DFT results

Calculations on a (001) film of RhAsTe (approximately 12 Å thick, with Bi on the outermost As sites) with HISS yield a conduction band minimum below the vacuum level of 4.31 eV.

Calculations on a (110)-oriented chalcopyrite ZnSiSb2 surface (film thickness 8.5 Å) with MS1 yield a conduction band minimum below the vacuum level of 4.49 eV.

Calculations on a (100)-oriented surface of RaBe2P2 (radium beryllium phosphide) (I4/mmm) (film thickness 5.6 Å) with r2SCAN+D3(BJ)-ATM yield a conduction band minimum below the vacuum level of 3.61 eV.

Calculations on the (110) surface of GaGe2Sb (I-42d) (4.2 Å film) with HSE06 yield a conduction band minimum below the vacuum level of 4.68 eV.

With r2SCAN+D3(BJ), we obtain for Ga substituting for B in a sheet of AgBSe2 (1 in 8) (remark: doubtful) a conduction band minimum below the vacuum level of 3.83 eV.

With vdW-DF2, we obtain for a (11-20)-oriented surface of CsMnInCl6 (cesium manganese indium chloride) (P312) (film thickness 13.1 Å) a conduction band minimum below the vacuum level of 4.74 eV.

With r²SCAN, we obtain for a (110)-oriented InGaNAs surface (Pmc21) (film thickness 6.6 Å) a conduction band minimum below the vacuum level of 4.16 eV.

Calculations on a (11-20)-oriented Pb3Sn2Se4Te surface (R3m) (film thickness 8.6 Å) with HISS yield a conduction band minimum below the vacuum level of 3.50 eV.